compound, space group, functional, hole effective mass mh* at 24° to the [011] axis [m0], hole effective mass mh* at 12° to the [1−11] axis [m0], mh* (22° from a*) [m0]
InPSe₂S₂, P1, r2SCAN+rVV10, 0.59, 0.97, 1.7